First-principles data

With r²SCAN+rVV10, we obtain for a single Pt atom adsorbed on graphene a shortest distance to an C atom at the transition state of the lowest-barrier hop of 2.02 Å, a Δz from the clean surface's topmost atom, at the saddle point of the hop with the lowest activation energy of 2.17 Å, a Bader charge at the transition state of the lowest-barrier hop of 0.03 e and an unsigned Hirshfeld spin moment of the adatom in the transition state for the easiest hop of 0.00 μ_B.